Computed values

- Ti3InB (space group Pm-3m): DFT-r2SCAN density of electronic states g(E) within roughly 0.2 eV on either side of the Fermi level 0.657 states/eV per atom
- ReS₃TaTe (space group P3m1, #156): rVV10 density of electronic states g(E) within roughly 0.2 eV on either side of the Fermi level 0.789 states/eV per atom, Hill shear modulus 26.48 GPa, Young's modulus (Voigt–Reuss–Hill average) 68.00 GPa, elastic constant C11 132.8 GPa, elastic constant C12 34.26 GPa, elastic constant C13 23.41 GPa
- CGe₂PbSi₂ (space group Imm2, #44), cell parameters taken from SnSi₂CGe₂: r2SCAN+rVV10 density of electronic states g(E) within roughly 0.2 eV on either side of the Fermi level 0.204 states/eV per atom
- ScHf2Cu3 (space group P4/mmm): DFT-r2SCAN density of electronic states g(E) within roughly 0.2 eV on either side of the Fermi level 1.149 states/eV per atom, intraband plasma frequency ωp (isotropic average) 4.137 eV, in-plane Drude plasma frequency 4.309 eV, Drude plasma frequency for light polarized along c 3.768 eV, orientationally averaged ρλ figure of merit 9.249 10⁻¹⁶ Ω m², basal-plane ρλ 8.387 10⁻¹⁶ Ω m²
- fluorite-type AuIn₂, +1.5% uniaxial strain parallel to [110]: PBEsol+SOC density of electronic states g(E) within roughly 0.2 eV on either side of the Fermi level 0.352 states/eV per atom, average Fermi velocity 11.05 10⁵ m/s
- CaN₂Ta (space group R3̄m, #166): DFT (LDA) density of electronic states g(E) within roughly 0.2 eV on either side of the Fermi level 0.323 states/eV per atom, average Fermi velocity 5.943 10⁵ m/s, intraband plasma frequency ωp (isotropic average) 5.452 eV, in-plane Drude plasma frequency 5.959 eV, Drude plasma frequency for light polarized along c 4.263 eV, orientationally averaged ρλ figure of merit 11.18 10⁻¹⁶ Ω m²
- N₅Ta₂W₃ (space group P6̄m2, #187): optPBE-vdW density of electronic states g(E) within roughly 0.2 eV on either side of the Fermi level 0.415 states/eV per atom
- AlGeS₂ (space group R3̄m, #166): optB88-vdW density of electronic states g(E) within roughly 0.2 eV on either side of the Fermi level 0.217 states/eV per atom, average Fermi velocity 6.736 10⁵ m/s
- Mo2GaC (space group R-3m), on the lattice of Cr2GaC: DFT-r2SCAN density of electronic states g(E) within roughly 0.2 eV on either side of the Fermi level 0.849 states/eV per atom, average Fermi velocity 3.789 10⁵ m/s
- PdSiSn₂Sr (space group I4mm, #107): HSE12s density of electronic states g(E) within roughly 0.2 eV on either side of the Fermi level 0.236 states/eV per atom
- W2MnRu (space group Fm-3m): revTPSS density of electronic states g(E) within roughly 0.2 eV on either side of the Fermi level 1.230 states/eV per atom, electron spin polarization in an energy window around EF 34.27 %, highest spin moment of any atom 1.655 Bohr magnetons
- dimanganese arsenide (space group P4/nmm, #129): DFT-HSE06 density of electronic states g(E) within roughly 0.2 eV on either side of the Fermi level 0.200 states/eV per atom, electron spin polarization in an energy window around EF -18.20 %, highest spin moment of any atom 4.446 Bohr magnetons; vs observed: ordered moment = 3.7 μB (Cu2Sb (C38) type, for Mn, 298 K, A site, neutron diffraction)
- Al₂Hf₃In₃ (space group P6̄2m, #189): vdW-DF3-opt2 density of electronic states g(E) within roughly 0.2 eV on either side of the Fermi level 0.551 states/eV per atom
- TiNi2Al3 (space group P4/mmm), on the lattice of CoNi2Al3: DFT (LDA) density of electronic states g(E) within roughly 0.2 eV on either side of the Fermi level 0.459 states/eV per atom
- MoNb₂W (space group Pmmm, #47): LAK density of electronic states g(E) within roughly 0.2 eV on either side of the Fermi level 0.661 states/eV per atom, average Fermi velocity 6.904 10⁵ m/s
- HfSe₂Te₂W (space group P3m1, #156): MS-PBEl density of electronic states g(E) within roughly 0.2 eV on either side of the Fermi level 0.293 states/eV per atom